Simulation summary

K2YGaBr6 (space group R3) by r²SCAN+rVV10 => energy separation between the two highest valence bands 1.21 eV
hexagonal AuNi3YB (space group No. 191) by DFT-r2SCAN (remark: metallic, and in good metals electrons carry most of the heat) => K/G 2.66, longitudinal elastic wave velocity (vl) 5.03 km/s, shear wave velocity 2.52 km/s, mean acoustic wave velocity 2.82 km/s, Debye temperature TD 353 K, minimum lattice thermal conductivity 0.99 W m-1 K-1
Y3PtZn2 (space group P-3m1) by DFT-r2SCAN (remark: metallic, and in good metals electrons carry most of the heat) => Wiedemann–Franz estimate of κe at T = 300 K 18 W m-1 K-1, K/G 2.12, longitudinal elastic wave velocity (vl) 4.24 km/s, shear wave velocity 2.28 km/s, mean acoustic wave velocity 2.55 km/s, Debye temperature TD 271 K, minimum lattice thermal conductivity 0.62 W m-1 K-1
monoclinic CdAsBr (space group No. 11) by r²SCAN+rVV10 => nearest-neighbour As–As distance 2.49 Å, minimum Cd–As interatomic distance 2.59 Å, minimum Cd–Br interatomic distance 2.64 Å